{"compound": "tetragonal Al1 Ru3 Ti2", "space_group": "P4/mmm, no. 123", "method": "PBEsol+DMFT", "largest lasting magnetic moment of any d shell in the paramagnetic regime [Bohr magnetons]": 0.041, "max. d-shell μ_inst [Bohr magnetons]": 1.546, "quasiparticle mass enhancement": 1.102}
{"compound": "orthorhombic Cl1 Cr1 S1", "space_group": "Pmmn, no. 59", "method": "hybrid DFT (HSE06)", "total magnetic moment per atom [μ_B/atom]": 1.00}
{"compound": "tetragonal Al2 Ga1 Zr1", "space_group": "I4/mmm, no. 139", "system": "Al_Zr (q = 0), 36-atom supercell", "method": "DFT (r2SCAN)", "average nearest-neighbor outward relaxation at the defect site [Å]": -0.007, "maximum host-atom displacement [Å]": 0.034}
{"compound": "tetragonal C3 Hf2 Zr1(110) surface", "space_group": "I4/mmm, no. 139", "system": "film thickness 9.3 Å", "method": "hybrid DFT (HSE06)", "WF [eV]": 4.07}